Simulation summary

| Compound | Symmetry | Theory | Result |
|---|---|---|---|
| monoclinic YLa2Tl3Se6 | C2/m | r2SCAN+rVV10 | Vzz at the La nucleus 3.84 ×10²¹ V/m²; asymmetry parameter of the electric field gradient at La 0.16; size of the La NMR quadrupolar coupling CQ 19.1 MHz; frequency of the uppermost La NQR line 4.09 MHz; Vzz at the Y nucleus 0.78 ×10²¹ V/m²; asymmetry parameter of the electric field gradient at Y 0.60 |
| Ba3Au2Sn2 | C2/m | DFT-r2SCAN | plasma energy ħω_p 2.48 eV; rms electron group velocity at EF 3.84 ×10⁵ m/s; electrical resistivity times electron MFP 33.1 ×10⁻¹⁶ Ω m²; plasma frequency along the direction where it is lowest 1.26 eV; largest principal value of ωp 3.31 eV; electrical resistivity times electron mean free path (ρ·λ) for transport along the best axis 19.8 ×10⁻¹⁶ Ω m² |